{"compound": "4H-SiC", "system": "Ga_Si-V_C pair, in its lowest form at each charge", "method": "r²SCAN", "remark": "not checked against measurements", "lowest principal value of the elastic dipole (positive if it expands the crystal) (charge +1, Fermi level at the valence band top) [eV]": 0.7, "middle principal value of the elastic dipole (positive if it expands the crystal) (charge +1, Fermi level at the valence band top) [eV]": 3.6, "highest principal value of the elastic dipole (positive if it expands the crystal) (charge +1, Fermi level at the valence band top) [eV]": 5.0}
{"compound": "HfO2", "space_group": "Pca21", "system": "Sc on Hf's site next to Ta on Hf's site, in its lowest form at each charge", "method": "DD-r2SCAN", "remark": "not checked against measurements", "lowest principal value of the elastic dipole (positive if it expands the crystal) (charge 0) [eV]": -5.4, "middle principal value of the elastic dipole (positive if it expands the crystal) (charge 0) [eV]": -4.5, "highest principal value of the elastic dipole (positive if it expands the crystal) (charge 0) [eV]": -3.1}
{"compound": "α-Al2O3", "space_group": "R-3c", "system": "Mg_Al-Y_Al pair, in its lowest form at each charge", "method": "DD-r2SCAN", "remark": "the supercell may bias an open shell's anisotropy; not checked against measurements", "lowest principal value of the elastic dipole (positive if it expands the crystal) (charge 0) [eV]": 22.0, "middle principal value of the elastic dipole (positive if it expands the crystal) (charge 0) [eV]": 30.7, "highest principal value of the elastic dipole (positive if it expands the crystal) (charge 0) [eV]": 36.3}